Calculations on an O atom (bonded to 1 In and 2 Zn; to 1 In and 3 Zn without the defect; 2.70 Å from the defect) at interstitial H (charge -1; as a hydroxyl; nearest metals Zn at 2.5 Å, Zn at 2.5 Å, Zn at 2.6 Å, Zn at 2.6 Å and In at 2.7 Å) in amorphous In-Zn mixed oxide with a molar In-to-Zn ratio of 1:2 with LAK on r²SCAN geometries (remark: such values missed their lab check; a learned potential made the glass; it may ionize in a larger cell; metals trap two of the electrons, and in HSE06 such forms are almost never as stable as charge +1) yield a ¹⁷O NMR quadrupolar coupling parameter C_Q of 3.50 MHz. Calculations on monoclinic P21/c Hf$_{0.5}$Zr$_{0.5}$O$_2$ co-doped with Ga (9.38%) and V (9.38%) on the cation sublattice (stress-free, Hf$_{13}$Zr$_{13}$Ga$_3$V$_3$O$_{64}$ SQS supercell, one configuration) with DFT-HSE06 (remark: not checked against measurements) yield a min(a$_{pc}$, b$_{pc}$, c$_{pc}$) of 5.087 angstrom, an intermediate edge length of the pseudocubic cell of 5.096 angstrom and a long-axis lattice parameter of the pseudocubic cell of 5.358 angstrom. Calculations on YPt2Sn (P63/mmc) (r2SCAN structure) with PBEsol + Boltzmann transport with a constant relaxation time (remark: the same calculation in r2SCAN missed its lab check on Hall coefficients for a constant mean free path; so anisotropic that a polycrystal's value can lie far from the mean) yield a low-field Hall coefficient R$_0$ for H ∥ a at T = 295 K of 1.54 ×10⁻¹⁰ m³/C, a weak-field ordinary Hall constant at 295 K for a c-axis field (positive if hole-like) of 5.82 ×10⁻¹⁰ m³/C and a low-field ordinary Hall constant at 295 K, averaged over field directions (positive if hole-like) of 2.97 ×10⁻¹⁰ m³/C. Calculations on gaseous Hf(OMe)4(PMe3) with PBE0-D3(BJ) yield a dipole moment of 2.59 D, an energy of the highest-lying occupied molecular orbital of -6.65 eV, a theoretical HOMO/LUMO gap, ΔE$_H$-L of 6.33 eV, a ZPVE of 730.9 kJ/mol, a standard entropy S° at 298 K of 702 J/(mol K) and an ω of the strongest IR band (harmonic) of 1225 cm-1. With optB88-vdW//r²SCAN+rVV10, we obtain for the reaction O-H* + Si2H6 → O-SiH3* + SiH4 on amorphous Al$_2$O$_3$ with 7.2 OH/nm² (in-plane cell area 1.11 nm²) (remark: r2SCAN+rVV10 missed its lab check on barriers; one patch of a glass that a learned potential made; other bonds change too; the slab has a lower form) a transition-state level, with the zero of energy at the separated reactants of 0.32 eV. With HSE06 + transition-state theory with a kT/h prefactor, we obtain for a-Al$_2$O$_3$/a-InGaZnO$_4$ interface with a nearby oxygen vacancy (0.7 Å into the amorphous InGaZnO4 from interface 2, total charge +1, reaction: H in the O vacancy → the vacancy + H on a nearby anion) (remark: one path at one site in one model; may include a change elsewhere in the stack; not checked against measurements) a lg(k$_f$/s⁻¹), ZPE-corrected, at 125 °C of -9.4, a lg(k$_f$/s⁻¹), ZPE-corrected, at 400 °C of -0.1, a decadic logarithm of the ZPVE-corrected rate constant of the reverse reaction in s⁻¹ at 125 °C of 3.1 and a decadic logarithm of the ZPVE-corrected rate constant of the reverse reaction in s⁻¹ at 400 °C of 7.3. With r²SCAN-D4//ωB97X-D3(BJ), we obtain for F⁻ production by DEA to gas-phase C$_2$F$_5$CH$_2$OH with CF$_3$CFCH$_2$OH as the neutral fragment (parent molecule: 2,2,3,3,3-pentafluoro-1-propanol) (remark: not checked against measurements) a thermodynamic threshold (T = 0 K) of 1.59 eV. With RPBE ΔSCF on r²SCAN+rVV10 geometries, we obtain for a C atom (in C4F5; bonded to F and 2 C) of reacted hexafluorobutadiene (split into C4F5 (on Co and Si) and F (on Si)) on (111)-oriented CoSi$_2$ with a bare surface ending in the atomic planes Si, Co, Si (adsorbate coverage of 0.91 per nm²) (remark: its lab check passed, but had no case like this; other products may be lower) a binding energy of the C 1s photoemission line (zero at the Fermi level, calibrated using one measured line) of 285.09 eV.